Computed values

In2GaAs3 in I-4m2 / DFT-PBE / lattice constant a 4.271 angstrom / c-axis length 18.17 angstrom
ordered Ge₀.₈₇₅Si₀.₁₂₅ in P3m1, antimony-on-silicon substitution (Sb_Si) (site 2 of 2), on 1 of 6 sublattice sites / DFT-PBEsol / lattice constant a 4.017 angstrom / c-axis length 26.26 angstrom / average bond length at the dopant site (4 nearest neighbors) 2.651 angstrom / lattice volume change on a per-atom basis 1.843 %